The (100) surface of SnSi2 [C2/m] (18.5 Å film, hydrogen-capped) was studied in revPBE, where its valence band maximum below the vacuum level equals 4.34 eV.
α-cristobalite-like CO2(1 0 0) [P41212, No. 92] (4.0 Å thin film) was studied in PBE, where its valence band maximum below the vacuum level equals 7.42 eV.
Within HSE06@PBE, monoclinic InGaO3(1 0 0) (12.7 Å thin film) is found to have a valence band maximum below the vacuum level of 7.94 eV.
Within r2SCAN, CdSn2O3(1 0 0) [C2/m, No. 12] (4.6 Å thin film) is found to have a valence band maximum below the vacuum level of 4.39 eV.
Within PBE, GeSiO4(0 0 1) [P21, No. 4] (21.4 Å thin film) is found to have a valence band maximum below the vacuum level of 8.07 eV.
Experiment gives MgO (Fm-3m) an ionisation energy of 6.7 eV (MIES). The (110) surface of MgO [F-43m] (16.3 Å film) was studied in r2SCAN, where its valence band maximum below the vacuum level equals 5.76 eV.
As measured, Li3Bi (Fm-3m) has an ionisation energy of 3.6 eV (photoemissive threshold). Within PBEsol, the (0001) surface of Li3Bi [P63/mmc] (16.9 Å film) is found to have a valence band maximum below the vacuum level of 3.01 eV.
When AlN (P63mc) is measured, the ionisation energy is 9.5 eV (air-exposed epitaxial film, unchanged after sputter and anneal, synchrotron ARUPS). AlN(11-20) (4.7 Å thin film) was studied in HSE06@PBE, where its valence band maximum below the vacuum level equals 6.24 eV.
Within AM05, the (110) surface of YScN2 [P4/mmm] (4.7 Å film) is found to have a valence band maximum below the vacuum level of 2.46 eV.
The (010) surface of ZrGe2SiO8 [Cmmm] (9.6 Å film) was studied in PBEsol, where its valence band maximum below the vacuum level equals 6.92 eV.
Within PBE+D3(BJ), a 2D form of Sb2Te3 [Pnma, No. 62] (2-layer) is found to have a valence band maximum below the vacuum level of 4.58 eV.
Experiment gives ZnO (P63mc) an ionisation energy of 7.4 eV. Within PBE, rock-salt ZnO(0 0 1) [Fm-3m, No. 225] (8.7 Å thin film) is found to have a valence band maximum below the vacuum level of 5.21 eV.